Simulation summary

(0001)-oriented wurtzite GaN between short-circuited nitrogen-terminated TiN(111) electrodes, 8 cation planes thick, rock-salt TiN strained to fit the film, abrupt single-domain model / PBEsol with a finer k-mesh on r²SCAN+rVV10 geometries (remark: the same calculation in r2SCAN+rVV10 missed its lab check; the electrode is strained by up to 6.6%; an electrode reconstructed; sensitive to the k-mesh; includes any change in the interface's bonding) / ΔΦB for electrons (P away from electrode − P toward electrode) 0.00 eV
LaNiO₃/t-BaTiO₃ (P4mm)/LaNiO₃ (001) junction with NiO₂-terminated electrodes at zero bias (short circuit), 17 cation planes thick, ending in BaO, cubic perovskite LaNiO3 strained to fit the film, abrupt single-domain model / r²SCAN+rVV10 (remark: this method missed its lab check; sensitive to spin; a band edge is near the Fermi level in r2SCAN+rVV10, so carriers may spill into the film; includes any change in the interface's bonding) / ΔΦB for electrons (P away from electrode − P toward electrode) 0.76 eV / change in electron Schottky barrier height on polarization reversal, scaled to a thick film (P away from minus toward the electrode) 1.20 eV / effective screening length of the electrodes 0.154 Å
a shorted capacitor of polar (Pca21) Hf0.5Zr0.5O2 (001) between W(001) electrodes, 8 cation planes thick, ordered alloy, bcc W strained to fit the film, abrupt single-domain model, polarization counted from cubic fluorite / PBEsol with a finer k-mesh on r²SCAN+rVV10 geometries (remark: the same calculation in r2SCAN+rVV10 missed its lab check; the electrode is strained by up to 5.2%; includes any change in the interface's bonding) / ΔΦB for electrons (P away from electrode − P toward electrode) -0.19 eV
a shorted capacitor of polar (Pca21) HfO2 (001) between N-ended NbN(111) electrodes, 8 cation planes thick, rock-salt NbN strained to fit the film, abrupt single-domain model, polarization counted from cubic fluorite / PBEsol with a finer k-mesh on r²SCAN+rVV10 geometries (remark: the same calculation in r2SCAN+rVV10 missed its lab check; an electrode reconstructed; includes any change in the interface's bonding) / ΔΦB for electrons (P away from electrode − P toward electrode) -0.92 eV
a shorted capacitor of tetragonal (P4mm) KNbO3 (001) between Au(001) electrodes, 17 cation planes thick, ending in KO, fcc Au strained to fit the film, abrupt single-domain model / TASK on r²SCAN+rVV10 geometries (remark: the same calculation in r2SCAN+rVV10 missed its lab check; a band edge is near the Fermi level in r2SCAN+rVV10, so carriers may spill into the film; includes any change in the interface's bonding) / ΔΦB for electrons (P away from electrode − P toward electrode) 0.45 eV
a shorted capacitor of wurtzite AlN (0001) between Al(111) electrodes, 8 cation planes thick, fcc Al strained to fit the film, abrupt single-domain model / LDA on r²SCAN+rVV10 geometries (remark: the same calculation in r2SCAN+rVV10 missed its lab check; an electrode reconstructed; includes any change in the interface's bonding) / ΔΦB for electrons (P away from electrode − P toward electrode) -0.06 eV
SrRuO₃/t-PbTiO₃ (P4mm)/SrRuO₃ (001) junction with RuO₂-terminated electrodes at zero bias (short circuit), 17 cation planes thick, ending in PbO, cubic perovskite SrRuO3 strained to fit the film, abrupt single-domain model, with Ba in place of all the outermost cations at its top interface, at the top electrode / PBEsol with a finer k-mesh on r²SCAN+rVV10 geometries (remark: the same calculation in r2SCAN+rVV10 missed its lab check; carriers spilled into the film in r2SCAN+rVV10, so barriers and fields reflect a pinned band edge, not the interface; sensitive to spin; a band edge is near the Fermi level in r2SCAN+rVV10, so carriers may spill into the film; includes any change in the interface's bonding) / ΔΦB for electrons (P away from electrode − P toward electrode) 1.45 eV
a shorted capacitor of tetragonal (P4mm) PbTiO3 (001) between Ag(001) electrodes, 17 cation planes thick, ending in TiO2, fcc Ag strained to fit the film, abrupt single-domain model / TASK on r²SCAN+rVV10 geometries (remark: the same calculation in r2SCAN+rVV10 missed its lab check; the electrode is strained by up to 5.0%; carriers spilled into the film in r2SCAN+rVV10, so barriers and fields reflect a pinned band edge, not the interface; includes any change in the interface's bonding) / ΔΦB for electrons (P away from electrode − P toward electrode) 1.32 eV
shorted FeCAP made of (111)-oriented Pca21 Hf₀.₅Zr₀.₅O₂ and Ti(0001) electrodes, 6 cation planes thick, ordered alloy, hcp Ti strained to fit the film, abrupt single-domain model, polarization counted from cubic fluorite / TASK on r²SCAN+rVV10 geometries (remark: the same calculation in r2SCAN+rVV10 missed its lab check; the electrode is strained by up to 7.9%; an electrode reconstructed; includes any change in the interface's bonding) / ΔΦB for electrons (P away from electrode − P toward electrode) -0.17 eV
zero-bias junction of FE ZrO₂(001) (Pca2_1) with B-terminated ZrB₂(0001) on both sides, 8 cation planes thick, AlB2-type ZrB2 strained to fit the film, abrupt single-domain model, polarization counted from cubic fluorite / r²SCAN+rVV10 (remark: this method missed its lab check; includes any change in the interface's bonding) / ΔΦB for electrons (P away from electrode − P toward electrode) -0.14 eV / change in electron Schottky barrier height on polarization reversal, scaled to a thick film (P away from minus toward the electrode) -0.12 eV / effective screening length of the electrodes -0.010 Å
shorted FeCAP made of (001)-oriented Pca21 ZrO₂ and Re(0001) electrodes, 8 cation planes thick, hcp Re strained to fit the film, abrupt single-domain model, polarization counted from cubic fluorite / r²SCAN+rVV10 (remark: this method missed its lab check; the electrode is strained by up to 6.0%; includes any change in the interface's bonding) / ΔΦB for electrons (P away from electrode − P toward electrode) -0.59 eV / change in electron Schottky barrier height on polarization reversal, scaled to a thick film (P away from minus toward the electrode) -0.51 eV / effective screening length of the electrodes -0.041 Å
zero-bias junction of FE Hf₀.₅Zr₀.₅O₂(001) (Pca2_1) with Ti-terminated TiN(111) on both sides, 8 cation planes thick, ordered alloy, rock-salt TiN strained to fit the film, abrupt single-domain model, polarization counted from cubic fluorite, with 1/2 N added for each outermost cation at its top interface, at the bottom electrode / r²SCAN+rVV10 (remark: this method missed its lab check; a band edge is near the Fermi level in r2SCAN+rVV10, so carriers may spill into the film; includes any change in the interface's bonding) / ΔΦB for electrons (P away from electrode − P toward electrode) 0.34 eV / change in electron Schottky barrier height on polarization reversal, scaled to a thick film (P away from minus toward the electrode) 0.41 eV / effective screening length of the electrodes 0.033 Å